Formula; Case; Theory; Remark; Result
polar orthorhombic (Pca21) HfO2 with Si on 3.12% of the cation sites and Ti on 3.12% of the cation sites; stress-free, one quasi-random Hf30SiTiO64 cell, uniform polarization reversal with oxygen crossing the cation planes, through Pbcm; HSE06 on r²SCAN+rVV10 geometries; not checked against measurements; barrier height for polarization switching 204.0 meV per formula unit
wurtzite AlN with 8.33% Be and 8.33% Ti on the cation sublattice; stress-free, one quasi-random Al40Be4Ti4N48 cell, uniform polarization reversal through the layered hexagonal structure; r²SCAN+rVV10; not checked against measurements; "barrier height for polarization switching 159.7 meV per formula unit; relative energy of the reversed state (initial state = 0, dopants not redistributed) -2.2 meV per formula unit; ferroelectric polarization P_s along c, half of the total reversal 2P_s 131.6 μC cm⁻²"
polar Pca2₁ phase of Hf0.25Zr0.75O2 with 6.25 cat.% Sc and compensating vacancies on 1.56% of O sites; stress-free, one quasi-random Zr23Hf7Sc2O63 cell, lowest unconstrained path found for polarization reversal in 32 formula units; DFT (PBEsol); "not checked against measurements; its saddle is one of uniform reversal"; barrier height for polarization switching 31.8 meV per formula unit
polar Pca2₁ phase of Hf0.75Zr0.25O2 with 6.25 cat.% Ga and compensating vacancies on 1.56% of O sites; stress-free, one quasi-random Hf23Zr7Ga2O63 cell, uniform polarization reversal through the tetragonal structure; DFT-LDA; "not checked against measurements; the tetragonal structure is distorted"; "barrier height for polarization switching 51.2 meV per formula unit; relative energy of the reversed state (initial state = 0, dopants not redistributed) 35.6 meV per formula unit; ferroelectric polarization P_s along c, half of the total reversal 2P_s 48.8 μC cm⁻²"
polar Pca2₁ phase of Hf0.5Zr0.5O2 with 12.5 cat.% Y and compensating vacancies on 3.12% of O sites; (001) film at 0% biaxial strain, one quasi-random Hf14Zr14Y4O62 cell, uniform polarization reversal with oxygen crossing the cation planes, through Pbcm; DFT (r2SCAN); not checked against measurements; "barrier height for polarization switching 176.6 meV per formula unit; relative energy of the reversed state (initial state = 0, dopants not redistributed) 22.9 meV per formula unit; ferroelectric polarization P_s along c, half of the total reversal 2P_s 70.7 μC cm⁻²"
polar o-phase of ZrO2 (Pca2₁); (011) film at -3% biaxial strain, uniform polarization reversal with the polar and spacer layers swapping roles; DFT-LDA; not checked against measurements; "barrier height for polarization switching 22.1 meV per formula unit; ferroelectric polarization P_s along c, half of the total reversal 2P_s 60.8 μC cm⁻²"
polar Pca2₁ phase of Hf0.5Zr0.5O2 with 6.25 cat.% Sr and compensating vacancies on 3.12% of O sites; (001) film at +2% biaxial strain, one quasi-random Hf15Zr15Sr2O62 cell, lowest unconstrained path found for polarization reversal in 32 formula units; DFT-LDA; "not checked against measurements; the path passes a structure below both polar states"; barrier height for polarization switching 27.9 meV per formula unit
wurtzite Al0.75Sc0.25N with 4.17% Ca and 4.17% Hf on the cation sublattice; stress-free, one quasi-random Al32Sc12Hf2Ca2N48 cell, uniform polarization reversal through the layered hexagonal structure; r²SCAN+rVV10; not checked against measurements; "barrier height for polarization switching 100.9 meV per formula unit; relative energy of the reversed state (initial state = 0, dopants not redistributed) 19.3 meV per formula unit; ferroelectric polarization P_s along c, half of the total reversal 2P_s 109.7 μC cm⁻²"